Computed values

## trigonal AlGa$_3$N$_2$P$_2$ (#156)
r²SCAN results
DOS at the Fermi level: 0.079 states/eV per atom

## Li2PdIn (F-43m), -2% uniaxial strain along [111]
RPBE results
DOS at the Fermi level: 0.387 states/eV per atom
mean carrier speed at the Fermi energy: 8.642 10⁵ m/s
strain energy per atom: 1.994 meV/atom
uniaxial tensile stress (negative in compression): -1.931 GPa

## hexagonal VReTe$_4$ (#187), pressure: 3 GPa
optB86b-vdW results
remark: doubtful
DOS at the Fermi level: 0.805 states/eV per atom

## orthorhombic MnWCoNi (#69), biaxially strained by -0.75% in the (001) plane
vdW-DF-cx results
DOS at the Fermi level: 1.337 states/eV per atom

## monoclinic Pb$_3$Ge$_5$ (#8), using the Sn$_3$Ge$_5$ cell parameters
r²SCAN results
DOS at the Fermi level: 0.140 states/eV per atom

## cubic Mo (molybdenum) (#229)
r2SCAN+SOC results
DOS at the Fermi level: 0.563 states/eV per atom
mean carrier speed at the Fermi energy: 8.169 10⁵ m/s

## infinite-layer CaCoO$_2$ (#123), +1.6% [100] uniaxial strain, lateral dimensions fixed
GGA-PBE results
DOS at the Fermi level: 0.779 states/eV per atom
mean carrier speed at the Fermi energy: 2.764 10⁵ m/s
spin polarization around the Fermi energy: -77.79 %
largest local magnetic moment (spin contribution): 1.828 μB
strain energy per atom: 2.226 meV/atom
uniaxial tensile stress (negative in compression): 4.041 GPa

## γ-TiCu (P4/nmm)
vdW-DF2 results
DOS at the Fermi level: 0.618 states/eV per atom
mean carrier speed at the Fermi energy: 3.814 10⁵ m/s